1. Ti8Sb (I4/mmm, No. 139): r2SCAN (remark: metallic, and in good metals electrons carry most of the heat) Pugh's ratio B/G 2.55, longitudinal sound velocity 5.80 km s⁻¹, transverse speed of sound 2.94 km s⁻¹, mean sound speed 3.30 km s⁻¹, Debye characteristic temperature 378 K, amorphous limit of the lattice thermal conductivity 0.96 W/m-K